Computed values

Si: silicon with 2 C and 1 H added, and 2 Si removed, in charge state +1, structure c23e7e was studied in DFT (r2SCAN), where its energy from the start equals -2.59 eV.